compound & symmetry & system & theory & remark & result \\
\hline
Mg2C & Fm-3m & -3.6% uniaxial strain along [001] & PET-MAD-S 1.6+D3(BJ) (machine-learned potential) & - & energy difference ΔE with respect to the unstrained lattice 16.23 meV atom⁻¹; σ_uniaxial (tensile > 0) -11.41 GPa \\
FeSb & Cmcm & -0.5% biaxial strain in the (001) plane & PET-OMat-S (machine-learned potential) & - & energy difference ΔE with respect to the unstrained lattice 0.441 meV atom⁻¹; average in-plane stress (tensile positive) -0.827 GPa \\
rock-salt MgS & Fm-3m & +1.5% biaxial strain in the (111) plane & PET-OMat-S (machine-learned potential) & - & energy difference ΔE with respect to the unstrained lattice 3.913 meV atom⁻¹; average in-plane stress (tensile positive) 2.304 GPa \\
Ga3NO3 & R-3m & +2% axial strain in the [11-20] direction & GGA-PBE & - & energy difference ΔE with respect to the unstrained lattice 3.124 meV atom⁻¹; σ_uniaxial (tensile > 0) 4.792 GPa \\
rock salt NaBr & Fm-3m & +3% axial strain in the [001] direction & PBEsol+D3(BJ) & - & energy difference ΔE with respect to the unstrained lattice 3.369 meV atom⁻¹; σ_uniaxial (tensile > 0) 1.392 GPa \\
Fe8Co5Ni3 & P2/m & +1.6% biaxial strain in the (001) plane, other dimensions held & MACE-MPA-0 (machine-learned potential) & doubtful: it relaxed to a cell whose proportions differ from the given one's by over 8% & energy difference ΔE with respect to the unstrained lattice 7.853 meV atom⁻¹; average in-plane stress (tensile positive) 6.502 GPa \\
4H-SiC & P63mc & +4.5% biaxial strain in the (0001) plane, other dimensions held & AM05 & - & energy difference ΔE with respect to the unstrained lattice 71.20 meV atom⁻¹; average in-plane stress (tensile positive) 22.45 GPa \\
zinc blende InSb & - & +1% axial strain in the [111] direction & PBE+D3 & - & energy difference ΔE with respect to the unstrained lattice 0.703 meV atom⁻¹; σ_uniaxial (tensile > 0) 0.648 GPa \\
Ga4B3P7 & Cm & -1.5% axial strain in the [001] direction & GGA-PBE & - & energy difference ΔE with respect to the unstrained lattice 2.628 meV atom⁻¹; σ_uniaxial (tensile > 0) -3.377 GPa \\
HfNa3F8 & Cmcm & (010) in-plane biaxial strain of -3% & GGA-PBE & - & energy difference ΔE with respect to the unstrained lattice 7.699 meV atom⁻¹; average in-plane stress (tensile positive) -2.295 GPa \\
cubic TiBaO3 & Pm-3m & (001) in-plane biaxial strain of +1% & rigid-ion Morse (force field) & - & energy difference ΔE with respect to the unstrained lattice 1.612 meV atom⁻¹; average in-plane stress (tensile positive) 1.986 GPa \\
Ti2PbSrO6 & I-42m & (001) in-plane biaxial strain of -0.5% & PET-OMAD-S (machine-learned potential) & - & energy difference ΔE with respect to the unstrained lattice 0.595 meV atom⁻¹; average in-plane stress (tensile positive) -1.593 GPa \\